First-principles data

With detailed balance with unit sticking on rev-vdW-DF2, we obtain for SiBr2(ads) on NbSi2(10-12) with Si termination (remark: this method missed its lab check on binding energies) a log10 of the desorption rate constant in s⁻¹ (200 °C) of -4.5, a log10 of the desorption rate constant in s⁻¹ (300 °C) of -0.8 and a log10 of the desorption rate constant in s⁻¹ (400 °C) of 1.8. Calculations on a cluster of 4 Al atoms on adsorbate-free tetragonal W2N(001) isostructural with β-Mo2N (lowest form found, unreacted with the surface) with RPBE (remark: the same calculation in r2SCAN+rVV10 missed its lab check; the surface is metastable, as it has a lower form) yield a binding energy per atom against isolated adatoms (positive if bound) of 0.05 eV, an energy to detach one atom as an isolated adatom of 0.07 eV, an energy per atom relative to the bulk metal of -0.52 eV, a binding energy per atom against free atoms (positive if bound) of 3.68 eV and an energy to split into adsorbed clusters of 2 and 2 atoms of 0.55 eV. With RPBE//r2SCAN+rVV10, we obtain for the reaction OH(surface) + HF(g) → F(surface) + H2O(g) on hydroxylated monoclinic HfO2(-111), with 2.3 terminal OH and 2.3 bridging OH per nm², after replacing 4.6 OH per nm² by F (1.31 nm² cell) (remark: not checked against measurements) a mean reaction energy (from zero up to this coverage) of -0.47 eV and a mean reaction energy (from 3.1 per nm² up to this coverage) of -0.31 eV. With r2SCAN+rVV10, we obtain for the reaction HfI4 → HfI4* (between the inhibitors) at a full inhibitor layer of butanal (bound by butanal → C4H7O* + ½ H2; 3.8 per nm²) on bare Ru(0001) (1.57 nm² cell) (remark: not checked against measurements; the inhibitors move aside, over an unknown barrier) a reaction energy (from the separated reactants to the adsorbed products) of -2.58 eV.